Computed values

1. SrLa2Ni9 in #166, Sr_La⁰ center, 36-site supercell, all Δμ = 0 relative to the elemental phases: BEEF-vdW (remark: doubtful: it includes the strain energy of another functional's geometry) E_f 1.18 eV
2. Sc5RhGa4(101) surface in #123, film 12.9 angstroms in thickness: r2SCAN meta-GGA mean nearest-neighbour distance 2.784 Å, z_max − z_min of the slab's atomic positions 12.39 Å, closest atom–atom distance 2.499 Å